DFT results

1. MgZn2O3 [I4/mmm], external pressure of 4.5 GPa: r2SCAN meta-GGA volume strain εV -2.288 %
2. Sn2Si3C4Ge [R3m], external pressure of 3 GPa: r2SCAN meta-GGA volume strain εV -2.003 %
3. NaSrInF6 [P312], external pressure of 2.5 GPa: r2SCAN meta-GGA volume strain εV -4.321 %
4. boron(III) chloride [P63/m], external pressure of 3 GPa: HSE06+D3 volume strain εV -24.97 %
5. Zr2As [I4/mmm], external pressure of 4 GPa: r2SCAN meta-GGA volume strain εV -2.886 %
6. SrZn2P2 [P-3m1], external pressure of 6 GPa: GGA-PBEsol volume strain εV -6.958 %
7. CdHgZn2Se4 [P3m1], external pressure of 6 GPa: HSE06 hybrid DFT volume strain εV -8.684 %
8. 8H-zinc(II) sulfide [P63mc], external pressure of 12 GPa: r2SCAN meta-GGA volume strain εV -11.15 %
9. CsRb3K2As2 [P3m1], at 2 GPa: r2SCAN meta-GGA volume strain εV -11.15 %
10. Hg2ZnSe3 [P3m1], external pressure of 2 GPa: GGA-PBEsol volume strain εV -3.337 %
11. BaSr3Ni4Si4 [I4mm], at 4 GPa: r2SCAN meta-GGA volume strain εV -17.54 %
12. β-gallium monoselenide, external pressure of 1 GPa: r2SCAN+D3(BJ) volume strain εV -2.876 %
13. GaAl2N3 [P-3m1], at 8 GPa: r2SCAN meta-GGA volume strain εV -2.792 %
14. TiNbWAl [P4mm], at 5 GPa: r2SCAN meta-GGA volume strain εV -2.787 %
15. Cd3Zn3SeTe5 [P3m1], external pressure of 2 GPa: HSE06 hybrid DFT volume strain εV -4.114 %